First-principles data

1. ZnNa₄As₂ in R-3m: HSE06 calculated band gap 1.19 eV